Q: What does DFT (r2SCAN) give for rhombohedral HgIn (R-3m)?
A: The density is 10.16 g/cm³, the decomposition energy (negative if stable) is -6 meV/atom, the cohesive energy (E<sub>coh</sub>) is 1.45 eV atom⁻¹ and the D(E<sub>F</sub>) is 0.43 per eV per atom.

Q: What does DFT (PBE) give for tetragonal LiBeSi (P4/nmm)?
A: The density is 1.80 g/cm³, the decomposition energy (negative if stable) is 109 meV/atom, the cohesive energy (E<sub>coh</sub>) is 3.33 eV atom⁻¹ and the D(E<sub>F</sub>) is 0.26 per eV per atom.